Calculations on interstitial O paired with Co substituting for Al in Al (Fm-3m) (108-site supercell, 2.10 Å apart, sharing no host neighbours, O beside 3 Al) with r²SCAN yield a change in total relaxation volume on association of the two defects of 3.4 Å^3, a maximum displacement d_max of the host atoms of 0.10 Å, a Co Bader charge of -1.55 e, a shortest Co-Al interatomic distance of 2.49 Å, an off-center displacement of Co of 0.37 Å and an O Bader charge of -1.73 e.

With HSE06 (relaxed in HSE06) + transition-state theory with r²SCAN prefactors, we obtain for an O vacancy in amorphous Ga-Zn oxide (Ga:Zn = 2:1) (mean over samples) (remark: a learned potential made the glass; not checked against measurements) an Arrhenius E_a of defect diffusivity D, charge +2, 100–400 °C of 1.57 eV.

Calculations on PdTa (P4/nmm) (r2SCAN structure) with r²SCAN yield an a-axis ρ₀λ figure of merit in the constant-mean-free-path approximation of 10.0 ×10⁻¹⁶ Ω m², a product of bulk resistivity and electron mean free path for current along c, with constant mean free path of 20.5 ×10⁻¹⁶ Ω m² and a resistivity × mean free path (constant MFP, based on direction-averaged conductivity) of 12.1 ×10⁻¹⁶ Ω m².

With HSE06 ΔSCF on r²SCAN+rVV10 geometries, we obtain for an O atom (in C2H3O2; bonded to C; accepting 2 H bonds from O) of reacted acetic acid (split into C2H3O2 (on Hf) and H (on O)) on hydroxylated m-HfO2(001) at a bridging OH coverage of 7.6 nm⁻² (coverage 0.95 per nm²) (remark: not checked against measurements; other products may be lower) an O 1s BE shift (reference: O attached to C in AcOH vapor) of -1.51 eV.

Calculations on a Cr dopant on a Si site (Cr(Si)) in low quartz (SiO2) (charge -1, spin 3/2, about C2 symmetry, nucleus: Cr with 4 O at 1.83 to 1.85 Å, part of the defect and with the most spin) with DD-PBE0 on HSE06 geometries (remark: not checked against measurements) yield an eQV_zz/h at the ⁵³Cr nucleus of 32.7 MHz.

With rev-vdW-DF2//r²SCAN+rVV10, we obtain for the reaction SnCl* + F* + SiCl4(g) → SnCl2* + SiFCl3(g) at a top Sn atom (originally bonded to 6 F) on SnF4 (001) (1.65 nm² cell) (remark: not checked against measurements; a state may be metastable) a ΔE of ligand uptake of -0.16 eV.

With r²SCAN, we obtain for polar orthorhombic (Pca21) ZrO2 with Mn on 9.38% of the cation sites and compensating vacancies on 4.69% of the O sites (stress-free, one quasi-random Zr29Mn3O61 cell, lowest unconstrained path found for polarization reversal in 32 formula units) (remark: not checked against measurements; a more distorted form of the stress-free polar phase is lower; its saddle is one of uniform reversal) a polarization switching barrier of 12.1 meV per formula unit.

Calculations on the elementary step Si2H6* + * → SiH3SiH2* + H* on NbSi2(10-12) with Si termination with harmonic transition-state theory on r²SCAN+rVV10//rev-vdW-DF2 (remark: the same calculation in rev-vdW-DF2 missed its lab check on barriers; it probably has a faster way to split) yield a log10 of the forward rate constant in s⁻¹ at 200 °C of 13.0, a log10 of the forward rate constant in s⁻¹ at 300 °C of 13.1, a log10 of the forward rate constant in s⁻¹ at 400 °C of 13.1, a log10 of the reverse reaction rate per site in s⁻¹ at unit coverages and 300 °C of 3.5 and a log10 of the reactive sticking coefficient at 300 °C of 0.0.

With ωB97X-D3(BJ), we obtain for gaseous CF3SF5⁺ (doublet, in loosely held pieces, cation of: trifluoromethylsulfur pentafluoride) a lowest Hirshfeld partial charge on any F atom of -0.10 e, a highest net charge on an individual fluorine atom from Hirshfeld population analysis of 0.06 e, a net Hirshfeld charge on the C atom of 0.31 e, a net Hirshfeld charge on the S atom of 0.74 e, a minimum Hirshfeld atomic spin population ρ_s(F) of 0.00 and a maximum Hirshfeld spin population on a single F atom of 0.23.

Calculations on chlorine transfer from adsorbed SiHCl3 to the Si-terminated TiSi(210) surface (b < c < a setting) to form adsorbed SiHCl2 with RPBE//rev-vdW-DF2 (remark: not checked against measurements) yield a reaction energy with each species adsorbed separately of -0.63 eV.

Calculations on Ruddlesden-Popper Ba2HfO4 ((001) film at 0% biaxial strain, space group I4/mmm) with LDA (remark: not checked against measurements) yield an energy cost of straining the stress-free cell of 0.0 meV per formula unit and a mean of the two in-plane principal stresses (tension taken as positive) of 0.0 GPa.

With LAK + Boltzmann transport with a constant mean free path, we obtain for AuCu3-type Pt3Lu (r2SCAN structure) (remark: the same calculation in r2SCAN missed its lab check) an initial slope dρ_H/dB of the ordinary Hall resistivity at 295 K (negative if electron-like) of 3.29 ×10⁻¹⁰ m³/C.

Calculations on the gas-phase reaction Rh2Cl2(CO)4 → Rh2Cl2(CO)3 + CO with optB88-vdW//PBE0-D3(BJ) (remark: not checked against measurements) yield a molar reaction enthalpy at 298 K of 220.2 kJ mol⁻¹.

With r²SCAN ΔSCF, we obtain for the O atom (of those within 4 Å) whose 1s level changes most at interstitial H (charge -1) in Ga2O3 (amorphous) (remark: not checked against measurements; a learned potential made the glass; without the cell's charged background, about 0.2 eV higher per unit of positive charge; some sites aren't minima in HSE06; some sites include a lasting rearrangement of the glass; most sites probably have a lower form) a mean O 1s core-level binding-energy shift over 16 sites (relative to the O mean in the defect-free film) of -0.38 eV, an E_b(O 1s, lowest of 16 sites) − E_b(O 1s, defect-free film mean) of -1.41 eV and a XPS binding-energy shift of O 1s from the oxygen average in the defect-free film (highest value among 16 sites) of 0.58 eV.

With r²SCAN + Boltzmann transport with a constant relaxation time, we obtain for Sn4P3 (R-3m) (r2SCAN structure) (remark: this method missed its lab check on Hall coefficients for a constant mean free path; the mean Hall coefficient's sign depends on the scattering that is assumed) a 295 K ordinary Hall coeff. (low field, B along a, − for electrons, + for holes) of -2.29 ×10⁻¹⁰ m³/C, a low-field ordinary R_H (295 K, H ∥ c) of -3.74 ×10⁻¹⁰ m³/C and a low-field ordinary Hall constant at 295 K, averaged over field directions (positive if hole-like) of -2.77 ×10⁻¹⁰ m³/C.

With rev-vdW-DF2, we obtain for one Ag-for-Al substitution 4.7 Å deep in θ-CuAl2(001) with Al termination a signed vertical distance of Ag above the clean slab's top atoms of -4.67 Å, an Ag offset from the lattice site of 0.16 Å, an Ag–Al NN distance of 2.66 Å, an Ag–Cu NN distance of 2.68 Å, a net Bader charge of Ag of -0.66 e and a largest shift in a host atom's position of 0.10 Å.

With r²SCAN ΔSCF on HSE06 geometries, we obtain for an Al atom (bonded to 4 O at 1.71 to 1.77 Å; 6.1 Å into the amorphous Al2O3 from the interface) in a stack of Al2O3 on cation-terminated In0.5Ga0.5As(001) (remark: atoms' shifts narrowly missed their lab check; one small model of the interface; the alloy is an ordered stand-in; the frozen core made Al's shifts 12% off in test molecules) an Al 2p CLS vs. mean BE inside a-Al2O3 of -0.51 eV.

With PBEsol (partly with r²SCAN force constants) + T-matrix and Boltzmann transport, we obtain for P on O's site in wurtzite BeO (P63mc) (neutral, 1 unpaired electron, 1e20 defects/cm³, averaged over directions) (remark: the same calculation in r2SCAN missed its lab check; leaves out scattering by the defect's spin or reorientation; the change in the bonds probably reaches beyond the atoms calculated; from a small supercell, whose images affect the defect strongly; rough, as an atom is too loosely held to be harmonic) a κ_lat at room temperature with the defects modeled as pure mass disorder of 272 W m⁻¹ K⁻¹ and a lattice thermal conductivity κ_L at room temperature including only the force-constant perturbation of the defect of 132 W m⁻¹ K⁻¹.

Calculations on O vacancy decorated with 2 H atoms near the amorphous Al2O3/amorphous InGaZn4O7 interface (0.2 Å into the amorphous Al2O3 from interface 1) with HISS (remark: one site in one model; a metastable level in HSE06; the same calculation in HSE06 missed its lab check) yield a +1/0 CTL referenced to the VBM of amorphous InGaZn4O7 of 0.86 eV.

Calculations on wurtzite GaN alloyed with La at 4.17% of the cation sites (stress-free, one quasi-random Ga46La2N48 cell, single domain) with LDA (remark: not checked against measurements) yield a stiffness matrix element C11 of 334 GPa, a stiffness matrix element C12 of 135 GPa, a stiffness matrix element C13 of 106 GPa, a stiffness matrix element C33 of 371 GPa and a stiffness matrix element C44 of 86 GPa.

With scalar-relativistic r²SCAN, we obtain for the Ar–Au pair (neutral atoms, isolated) (lowest electronic state found, positive if the Au end is positive) a dipole moment function μ(R) at R = 2.2 Å of -2.34 D, a dipole moment function μ(R) at R = 2.4 Å of -1.93 D, a dipole moment function μ(R) at R = 2.6 Å of -1.47 D, a dipole moment function μ(R) at R = 2.8 Å of -1.05 D and a dipole moment function μ(R) at R = 3 Å of -0.72 D.

Calculations on the first transition state in the aqueous cleavage of the Si-N bond of SiF3-NHSiH3 (a cluster model of silicon nitride) by two HF (3 further explicit waters, etchant at 1 mol/L, its parts already together, associative path; at this point: Si-F forms and H transfer) with B3LYP-D4/C-PCM yield a Si–N distance to the leaving group of 1.671 Å, a modulus of the imaginary frequency ω_i of 68 1/cm, a r(Si–F, forming) of 2.616 Å and an angle between the forming bond and the leaving-group bond of 79 °.

Calculations on an O atom (neighbours Ga at 1.91 Å (which has 4 O), In at 2.14 Å (5 O), In at 2.25 Å (6 O), In at 2.38 Å (5 O); 2.7 Å from the defect) at an O vacancy holding one H (charge +1; as H on metal; the missing O was bonded to 2 In and 1 Ga; nearest metals Ga at 1.8 Å, In at 2.3 Å, In at 2.4 Å, Ga at 3.3 Å and In at 3.4 Å) in low-density a-InGaZnO4 model with ρ = 5.24 g·cm⁻³ with HSE06 ΔSCF on r²SCAN geometries (remark: not checked against measurements; a learned potential made the glass; without the cell's charged background, about 0.2 eV higher per unit of positive charge) yield an O 1s core-level shift (CLS) from the mean O binding energy in the pristine film of 0.17 eV.

Calculations on a free-standing (110) film of 12 cation layers cut from tetragonal (P42/nmc) ZrO2 (indexed on a 3.6 × 3.6 × 5.2 Å cell, bare) with one-shot HSE06 on r²SCAN+rVV10 orbitals and geometries (remark: not checked against measurements; it may have no barrier to the lower form; only metastable) yield a surface formation energy (mean of both faces) of 1.60 J/m2 and a total energy relative to the bulk m-phase (P21/c) of 316.3 meV per cation.

Calculations on an O atom (bonded to 2 Ga and 2 Zn; 2.66 Å from the defect) at an O vacancy holding two H (charge 0; as two H on metals; the missing O was bonded to 2 Ga and 2 Zn; nearest metals Zn at 1.8 Å, Ga at 2.0 Å, Ga at 2.1 Å, Zn at 2.3 Å and Ga at 3.3 Å) in a-Ga-Zn-O (cation ratio Ga:Zn = 5:1) with HSE06 on r²SCAN geometries (remark: such values missed their lab check; a learned potential made the glass) yield a ¹⁷O quadrupole coupling C_Q (eQV_zz/h) of -3.48 MHz.

With RPBE//rev-vdW-DF2, we obtain for the reaction Ru(dmbd)* → Ru(CH3C(CH)C(CH2)CH3)* + H* on Ru(10-11) (dmbd: 2,3-dimethylbutadiene) (remark: this method puts whole depositions too far uphill) a reaction energy with each species adsorbed separately of -0.28 eV.

Calculations on O on S's site in 1T-HfS2 (P-3m1) with HSE06 yield a nearest-neighbor O-Hf distance (charge state 0) of 2.10 Å and an off-center displacement of O (charge state 0) of 0.74 Å.

Calculations on vacant O site near the boundary between non-crystalline SiO2 and non-crystalline InGaZnO4 (model 2) (3.2 Å into the amorphous InGaZnO4 from interface 1, at a site bonded to 2 Ga + 1 Zn) with HSE06 (remark: one site in one model) yield a net spin polarization N↑ − N↓ in charge state +1 of 1 μ_B, a smallest Ga-Zn spacing across the vacancy for defect charge +1 of 2.99 Å and a maximum Hirshfeld spin moment on a single atom (Ga), charge state +1 of 0.41 μ_B.

Calculations on a free-standing (10-10) film of 12 cation layers cut from α (corundum, R-3c) Al2O3 (indexed on a 4.8 × 4.8 × 13.0 Å cell, bare) with r²SCAN+rVV10 (remark: not checked against measurements) yield a mean interplanar spacing of cation planes 1 and 2 over both film surfaces, indexed from each surface inwards of 1.373 Å, a mean interplanar spacing of cation planes 2 and 3 over both film surfaces, indexed from each surface inwards of 1.468 Å, a mean interplanar spacing of cation planes 3 and 4 over both film surfaces, indexed from each surface inwards of 1.325 Å, a mean interplanar spacing of cation planes 4 and 5 over both film surfaces, indexed from each surface inwards of 1.404 Å, a mean interplanar spacing of cation planes 5 and 6 over both film surfaces, indexed from each surface inwards of 1.355 Å and a mean interplanar spacing of cation planes 6 and 7 over both film surfaces, indexed from each surface inwards of 1.383 Å.

With ωB97M-V/C-PCM//B3LYP-D4, we obtain for the aqueous cleavage of the Si-Si bond of Si(OH)3-SiH2BH3⁻ (a cluster model of boron-doped silicon) by HF (3 further explicit waters, etchant at 1 mol/L, associative path) (remark: this method missed its lab check) a ΔG of the reactant complex vs. separated reactants (25 °C) of 15.7 kJ mol⁻¹, a first transition-state free energy referenced to the reactants at infinite separation (silicon–fluorine bond formation, 25 °C) of 94.9 kJ mol⁻¹, a ΔG of the adduct intermediate with respect to the separate reactants at 25 °C of 69.0 kJ mol⁻¹, a TS2 free energy relative to the sum of the isolated reactants (Si-Si breaking, transfer of 2 H, T = 25 °C) of 178.7 kJ mol⁻¹ and a Gibbs free energy of the product complex relative to the separated reactants at 25 °C of -127.3 kJ mol⁻¹.

With RPBE, we obtain for the Σ37 (750)[001] symmetric tilt grain boundary in bcc Ta (remark: not checked against measurements) a W_sep (work of separation) of 3.58 J/m2.

Calculations on the Mn–Rh pair (neutral atoms, isolated) (lowest electronic state found, relative to the separate atoms) with scalar-relativistic ωB97M-V (remark: not checked against measurements) yield an interaction energy at a separation of 0.25 Å of 11407.2 eV, an interaction energy at a separation of 0.3 Å of 7359.7 eV, an interaction energy at a separation of 0.35 Å of 4936.3 eV, an interaction energy at a separation of 0.4 Å of 3439.5 eV, an interaction energy at a separation of 0.45 Å of 2460.0 eV and an interaction energy at a separation of 0.5 Å of 1806.7 eV.